Simulation summary

Within DFT (LDA), PbGe3STeSe2 (space group Pm) (remark: doubtful: it includes the strain energy of another functional's geometry) is found to have an alloy formation enthalpy from the Pm parent compounds PbGe3SSe3 and PbGe3STe3 of 2.003 meV/atom.